TiSi (space group Pnma, No. 62), silicon-on-titanium antisite defect (Si_Ti) by RPBE + defect scattering theory (remark: not checked against measurements; only the initial slope, as a whole at.% may add far less) => Δρ_0,avg/c in the dilute limit 79.8 μΩ cm per at.%
gas-phase ion-pair formation e⁻ + SiEtCl2 → SiEtCl⁺ + Cl⁻ + e⁻ by r²SCAN-D4//ωB97X-D3(BJ) (remark: not checked against measurements) => E_th (thermochemical, 0 K) 8.22 eV
reaction CNH2* → NH2* + C* on Si-terminated ZrSi2(021) (axes c < a < b) by rev-vdW-DF2 (remark: this method missed its lab check) => E_a from the adsorbed reactant 0.58 eV
reaction Rh(acac)3(g) + 5 AlH(CH3)2(g) → RhAl(s) + 4 AlH2(CH3)(g) + 3 CH2CCHCCH(g) + 3 HCHO(g) + 3 CO(g) + 9 H2(g), acac: acetylacetonate by rev-vdW-DF2 (remark: this method missed its lab check, putting depositions too far uphill) => electronic reaction energy ΔE_r 21.89 eV, free energy change of the reaction at 200 °C, 1 bar of each gas 8.30 eV, free energy change of the reaction at 300 °C, 1 bar of each gas 6.03 eV, free energy change of the reaction at 400 °C, 1 bar of each gas 3.78 eV
rhombohedral YOF (space group R-3m, No. 166), silicon in an interstitial position (Si_i) by r²SCAN with HSE06 band edges (remark: a lower state may be missing; the guest may have taken a host atom's site; a further charge may be stable) => maximum stable charge state, q_max 4 e
amorphous indium-zinc oxide (1:3 In:Zn), O atom (bonded to 1 In and 3 Zn; 3.13 Å from the defect) at an O vacancy (charge 0; the missing O was bonded to 2 In and 2 Zn; nearest metals In at 1.4 Å, Zn at 2.1 Å, In at 2.7 Å, Zn at 3.2 Å and Zn at 3.3 Å) by DFT (r2SCAN) (remark: not checked against measurements; a learned potential made the glass; includes a lasting rearrangement of the glass; with the core hole its sign may differ) => initial-state O 1s core-level binding energy shift relative to the O average in the defect-free film -0.08 eV, O 1s binding energy shift in the initial-state approximation, relative to the same atom without the defect -0.15 eV
Cu substituting for Ni at the Σ5 (310)[001] symmetric tilt grain boundary in NiAl with the CsCl structure, substituting on the most compressed Ni site, one solute atom per 0.78 nm² by DFT (r2SCAN) (remark: not checked against measurements) => bulk-to-segregation-site energy difference for the solute, substitutional in bulk NiAl as reference (negative = exothermic segregation) 0.02 eV
the gas-phase reaction ReF6 + H2O → ReF5(OH) + HF by ωB97M-V//PBE0-D3(BJ) (remark: not checked against measurements; spin-orbit coupling is treated only roughly; the barrier from the reactants' complex may be much higher) => single-step enthalpy of the transition state relative to separated reactants at 298 K 62.1 kJ mol⁻¹, ΔG‡ (298 K, 1 bar), one step, relative to separated reactants 106 kJ mol⁻¹, ΔG‡ (500 K, 1 bar), one step, relative to separated reactants 137 kJ mol⁻¹, ΔG‡ (700 K, 1 bar), one step, relative to separated reactants 167 kJ mol⁻¹
transition state of the gas-phase oxidative addition NbCp(CO)3 + H2 → NbH2Cp(CO)3, singlet path, step 2 of 2 by ωB97X-D3(BJ) => length of the H-H bond cleaved in the reaction 1.15 Å, Mayer bond order of the breaking H–H bond 0.26, Nb–H distance for the shorter bond formed in the reaction 1.80 Å, Mayer bond order (MBO) of the shorter Nb–H bond made in the reaction 0.54, bond distance d_Nb–H of the longer bond created by the reaction 1.81 Å, Nb-H Mayer index, longer of the reaction's new bonds 0.63
Si, hydrogen–zinc complex (H_i–Zn_Si), charge 0, spin 1/2, about C1 symmetry, nucleus: Si with 4 Si at 2.35 to 2.36 Å, 3.76 Å from the atom with the most spin by r²SCAN on HSE06 geometries (remark: probably depends on the cell's size) => atomic spin population (Voronoi partitioning) 0.022 electrons
added Al atom in a-Al3O3N, charge +1, mean over cells by DFT (r2SCAN) (remark: a learned potential made the glass) => Bader net charge q_B of Al at the initial site of the migration path 2.07 e, total magnetization at the starting point of the migration path 0 μ_B, d_min(Al–X), X = any atom, migration initial state 1.81 Å, glass strain energy at the initial minimum of the migration path 6.18 eV
clean GaN(000-1) 2x2, Ga adatom model, neutral Al atom on Ga's site, 1.05 nm² cell by r²SCAN+rVV10 (remark: this method missed its lab check) => segregation energy from the sixth atomic layer to an adatom's place (negative if favourable) 0.30 eV, E(layer 2) − E(layer 6) -0.04 eV, layer-6-to-layer-4 segregation energy, negative values favour segregation -0.01 eV